DFT results

W2OF8 [P1]; r2SCAN+U+rVV10 and HSE06; largest shear thickness coupling k2: 1.1 %; largest clamped film e31f: 0.13 C/m²; largest harvesting figure: 0.24 GPa
AgGaGeSe4 [I-4]; r2SCAN+rVV10 and r2SCAN; largest shear thickness coupling k2: 0.7 %; largest clamped film e31f: 0.14 C/m²; largest harvesting figure: 0.21 GPa